Computed values

compound, space group, case, functional, remark, result, experimental value
Ba1 Bi1 Cu1 Se3, P2₁/m, -, DFT-PBEsol, -, cell length a 8.911 Å; b lattice parameter 4.155 Å; lattice parameter c 9.073 Å; volumetric mass density 6.579 g cm⁻³; avg. NN distance rNN 2.740 Å; β angle of the conventional unit cell 103.6 deg, -
Ba1 Ca2 O6 Se1, R3̄, biaxially strained by +1% in the (0001) plane, PBE0, without LO-TO splitting, highest optical phonon frequency at Γ 703 cm-1, -
SnTe (tin telluride), Pnma, -, r2SCAN+rVV10, -, cell length a 12.24 Å; b lattice parameter 4.420 Å; lattice parameter c 4.772 Å; volumetric mass density 6.338 g cm⁻³; avg. NN distance rNN 2.947 Å; minimum first-shell distance around Sn 2.947 Å, "SnTe (cubic, Fm-3m): density = 6.45 g/cm³"
Ag1 H1 Se1, Aem2, -, rVV10, -, lowest q = 0 optical phonon frequency ν_opt (minus sign if imaginary) 47.27 cm-1, -
As1 B3 N2, P3m1, -, RPA@r2SCAN, -, formation energy from the elements -0.17 eV per atom, -
TaSi₂ (tantalum disilicide), Cmcm, cell parameters taken from HfSi₂, LDA+SOC, -, calculated energy band gap 0.00 eV, "unstrained TaSi2 (P6222): band gap = 0 eV (a metal, no gap)"
Ir1 La1, R3̄m, -, DFT-PBEsol, doubtful, mean carrier speed at the Fermi energy 2.283 10⁵ m/s, -
wolframite indium tantalate, P2/c, +2.25% shear deformation between [100] and [010], MS0, -, calculated Eg^dir 4.282 eV, -
Au3AsSe4, I-42m, -, DFT-r2SCAN, -, volume 25.6 Å^3/atom, -
Mg1 Pd1 Sn1, F4̄3m, -, DFT-r2SCAN, -, volumetric mass density 6.622 g cm⁻³; avg. NN distance rNN 2.729 Å; cell length a 6.301 Å; mean bond length between the Mg site and its 4 nearest neighbours 2.729 Å, -
K2CdBr2Cl2, C2/m, -2.25% biaxial strain in the (001) plane, DFT-PBEsol, -, volume 29.1 Å^3/atom, -
Zr2MnCo6Sn3, Immm, -, DFT-PBEsol, -, lowest q = 0 optical phonon frequency ν_opt (minus sign if imaginary) 99.12 cm-1, -